CdBeTe2 (Pna21) by r²SCAN+rVV10 -> shear modulus 24 GPa, Young's modulus 62 GPa
MgUO2Cl4 (C2/m) by r²SCAN+rVV10 -> shear modulus 18 GPa, Young's modulus 44 GPa